Simulation summary

| compound | symmetry | theory | WF [eV] |
|---|---|---|---|
| (110) cubic Sm3Au3Sb4 surface | I-43d, no. 220 | r²SCAN+rVV10 | 4.55 |